{"formula": "K2CrCl2Br2", "sg": "I4/mmm, no. 139", "xc": "DFT-PBEsol", "net magnetization [μB/atom]": 0.57}
{"formula": "VSn3Se8", "sg": "P-3m1, no. 164", "case": "under biaxial strain of -0.75% in the (0001) plane", "xc": "r2SCAN+D3(BJ)", "net magnetization [μB/atom]": 0.09}
{"formula": "Rb2FeBr5", "sg": "I4mm, no. 107", "xc": "DFT-PBEsol", "remark": "not the ground state", "net magnetization [μB/atom]": 0.62}
{"formula": "CoPd4Al5", "sg": "P4/mmm, no. 123", "xc": "DFT-r2SCAN", "net magnetization [μB/atom]": 0.09}
{"formula": "MnTe", "sg": "F-43m", "case": "-0.75% biaxial strain in the (111) plane", "xc": "DFT-PBEsol", "net magnetization [μB/atom]": 2.42}
{"formula": "Ni3Pt4Cu", "sg": "P4/mmm, no. 123", "case": "P = 10 GPa", "xc": "DFT-PBEsol", "net magnetization [μB/atom]": 0.39}
{"formula": "La2FeRhO6", "sg": "R-3, no. 148", "xc": "DFT (LDA)", "net magnetization [μB/atom]": 0.00}
{"formula": "TaTi2O6", "sg": "P-31m, no. 162", "case": "P-31m-ordered, unlike-pair fraction 33%", "xc": "DFT-r2SCAN", "net magnetization [μB/atom]": 0.11}
{"formula": "Rh2Co3", "sg": "Fmmm", "case": "at 10 GPa", "xc": "DFT-PBEsol", "net magnetization [μB/atom]": 1.15}
{"formula": "NiCo2HfO6", "sg": "R3, no. 146", "case": "under biaxial strain of +2.4% in the (0001) plane", "xc": "DFT-HSE06", "net magnetization [μB/atom]": 0.20}
{"formula": "FeCo2PtN", "sg": "P4/mmm", "case": "at 3 GPa", "xc": "DFT-r2SCAN", "net magnetization [μB/atom]": 1.29}
{"formula": "VMo3Se7Te", "sg": "P3m1, no. 156", "xc": "r2SCAN+D3(BJ)", "net magnetization [μB/atom]": 0.08}